DFT results

formula, symmetry, case, theory, remark, result
pristine TiN (100) facet, -, "W atom (in C10H24N3W; bonded to 3 N, and to N of the surface) of the adsorbed product of the step W(NtBu)2(NMe2)2 → W(NtBu)2(NMe2)* + NMe2*, areal coverage of 0.86 per square nanometer", r²SCAN on r²SCAN+rVV10 geometries, the product may have lower forms, ground-state partial charge on W from Bader analysis 1.83 e; atoms-in-molecules (AIM) charge on W with the core vacancy present and its charge counted 1.42 e; Bader electrons gained by the adsorbate upon core-hole creation (overestimates the charge transfer) 1.09
2H-tungsten diselenide, -, "(N_{Se}–Nb_{W}) defect complex, 2H polytype, at the measured lattice, charge 0, atom: W with 1 N at 1.99 Å and 5 Se at 2.53 to 2.55 Å, 2.0 Å from the defect", r2SCAN meta-GGA, -, ground-state q_Bader(W) 1.31 e; W Bader charge variation ΔQ with respect to the perfect lattice 0.21 e
RuSi (ruthenium monosilicide), Pm-3m, point defect W_{Ru}, r2SCAN meta-GGA, -, Bader charge on W -0.06 e; μ(W) 0 μ_B; relaxation volume 2.3 Å3; closest W-Si contact 2.52 Å; closest W-Ru contact 2.98 Å
pristine tungsten (110) substrate, -, "surface W atom (bonded to 10 W, and to 2 C of the adsorbate; level with the adsorbate-free surface's top heavy atom; one of 2 alike) beside intact adsorbed RuCp2, areal coverage of 0.88 per square nanometer", r²SCAN on r²SCAN+rVV10 geometries, "partly dissociated, with a bond stretched by over 18%", ground-state partial charge on W from Bader analysis 0.27 e; atoms-in-molecules (AIM) charge on W with the core vacancy present and its charge counted -0.33 e; range of initial-state W 4f7/2 core-level shifts among like atoms (max − min) 0.29 eV